r²SCAN with HSE06 band edges run on rhombohedral BaMg3(CO3)4 in R32, #155, Li_Mg (remark: further charges may be stable) finished: 300 K emission peak width (FWHM) for capture of a CBM electron by the 0 charge state = 0.91 eV
r²SCAN run on pyrochlore scandium disilicate, Sc_Si + Si_Sc antisite pair, charge: 0 finished: energy cost of swapping two nearby atoms = 4.07 eV
r²SCAN run on orthorhombic HoWB4 in Pbam, #55, (100) face, outermost layer B (out of HoWB), subsurface B, HoW (out of HoWB) and B finished: work function = 4.32 eV
r²SCAN+rVV10 run on SrMn2Sb2 in P-3m1, neutral Sr vacancy, Sr-rich finished: defect formation enthalpy ΔHf = 3.52 eV